Calculated properties

silicon-I, substitutional Pt paired with interstitial C ($\mathrm{Pt_{Si}}$–$\mathrm{C_{i}}$), net charge -1, electron spin 1/2, roughly Cs local symmetry by PBEsol on HSE06 geometries (remark: another electronic state than HSE06's) => integrated spin density summed over all C sites 0.03 electrons, integrated spin density summed over all Pt sites 0.09 electrons, integrated spin density summed over all Si sites 0.88 electrons
α-cristobalite SiO$_2$(101) slab with single (Q3) silanols at a coverage of 4.9 nm⁻², O atom (in C4H10AlO4; bonded to O and C; accepting an H bond from O) of the adsorbed product of the step O-AlMe(OiPr)* + O3 → O-Al(OiPr)(CH2-OOOH)* (earlier: AlMe2(OiPr) monomer binds at O-H and loses Me as CH4), 0.61 nm⁻² coverage by HSE06 ΔSCF on r2SCAN+rVV10 geometries (remark: not checked against measurements; the product may have lower forms) => ΔE$_B$(O 1s) relative to O-bound O in O$_3$ gas -1.70 eV
splitting of chemisorbed CH$_3$CH$_2$CH$_2$C into adsorbed CH$_3$CH$_2$CHC and a hydrogen adatom on Si-terminated Mo$_3$Si(110) by r2SCAN+rVV10//rev-vdW-DF2 (remark: the same calculation in rev-vdW-DF2 missed its lab check) => activation energy from the adsorbed reactant 0.46 eV
gaseous Fe(C4H6), name: (butadiene)iron by PBE0-D3(BJ)//ωB97X-D3(BJ) (remark: not checked against measurements) => vertical IE 6.88 eV, AIE 6.49 eV, EA_vert 0.39 eV
dissociation of RuO$_2$(OH)$_2$ into RuO(OH)$_2$ and O in the gas phase by r2SCAN-D4//ωB97X-D3(BJ) (remark: not checked against measurements; a ground state's spin is unsure) => BDE at 0 K 4.60 eV
Pt$_2$Ta (Cmcm), r²SCAN geometry, cell setting with c < b < a by r2SCAN + Boltzmann transport with a constant mean free path (remark: this method missed its lab check) => ordinary Hall coefficient R$_0$ at 295 K in a weak field parallel to a (negative for electron-like carriers) 2.48 ×10⁻¹⁰ m³/C, low-field ordinary Hall constant at 295 K for a field applied along the b direction (positive if hole-like) 0.136 ×10⁻¹⁰ m³/C, ordinary part of the weak-field Hall coefficient at 295 K for H//c (R$_H$ < 0 if electron-like) 1.17 ×10⁻¹⁰ m³/C, direction-averaged ordinary low-field Hall coefficient R$_H$ at 295 K (negative for electrons) 1.26 ×10⁻¹⁰ m³/C
SiH$_4$(ads) → SiH$_3$(ads) + H(ads) on C54 TiSi$_2$(111) (Si termination, CH$_3$CH(CH$_3$)O precoverage 4.4 nm⁻²), 1.36 nm² surface supercell by harmonic transition-state theory on r2SCAN+rVV10//rev-vdW-DF2 (remark: the same calculation in rev-vdW-DF2 missed its lab check on clean surfaces' barriers; the surface itself rearranges; an adsorbed state may be short-lived; the layer has a lower arrangement that the search missed; counts from the reactant's rearranged layer; the top may be too high, as its layer is in a higher form than the reactant's; the search may have missed a lower arrangement of the layer) => log10(k$_{rev}$/s⁻¹) at 300 °C, per site at unit coverages 7.1
vapor-phase conversion of NbBr$_5$ and Al(CH$_3$)$_2$Cl into NbBr$_4$Cl and Al(CH$_3$)$_2$Br by exchange of ligands by collision-limit rate theory on CCSD(T)//ωB97X-D3(BJ) (remark: not checked against measurements; no saddle was found, and the real rate may be far lower) => upper limit to log₁₀ k at 100 °C (high-pressure limit, k in cm³ molecule⁻¹ s⁻¹) -10.0, upper limit to log₁₀ k at 200 °C (high-pressure limit, k in cm³ molecule⁻¹ s⁻¹) -9.9, upper limit to log₁₀ k at 300 °C (high-pressure limit, k in cm³ molecule⁻¹ s⁻¹) -9.8, upper limit to log₁₀ k at 400 °C (high-pressure limit, k in cm³ molecule⁻¹ s⁻¹) -9.7
cuprite cuprous oxide, Ti-for-Cu substitution (TiCu) by hybrid DFT (HSE06) => nearest-neighbour Ti–O distance, charge state +2 1.86 Å, Ti off-site displacement, q = +2 1.05 Å, nearest-neighbour Ti–O distance, charge state +1 1.89 Å, Ti off-site displacement, q = +1 0.04 Å
W(110) with 3.5 Br/nm² on the terrace, etch step *WBr2 + *Br → WBr3(g) (the W is an adatom, and takes Br from the terrace), surface unit cell of 1.13 nm² by RPBE//r2SCAN+rVV10 (remark: not checked against measurements; the open-shell product is less sure) => overall barrier height with desorption, max(E$_j$ − E$_i$) for state j after state i 4.76 eV
the gas-phase dissociative ionization e⁻ + PtI2 → PtI + I⁺ + 2 e⁻ by B2GP-PLYP-D3(BJ)//ωB97X-D3(BJ) (remark: not checked against measurements; includes a large, rough spin-orbit shift) => thermodynamic energy threshold E$_{thr}$ at 0 K 12.87 eV
aqueous oxidation of the Ge-H bond of GeH(GeH3)2-H (a cluster model of germanium) by H2O2 with HCl, 3 additional explicit water molecules, 1 M preassociated etchant, single-step oxidation by ωB97M-V/SMD//B3LYP-D4 (remark: this method missed its lab check) => G(reactant complex) − G(separated reactants) at 25 °C 27.3 kJ mol⁻¹, ΔG(separated reactants → TS, 25 °C) for concerted formation of Ge–O and H–O and cleavage of Ge–H and O–O 126.4 kJ mol⁻¹, relative free energy of the product complex (PC) at 25 °C, with the sum of the isolated reactants set to zero -359.7 kJ mol⁻¹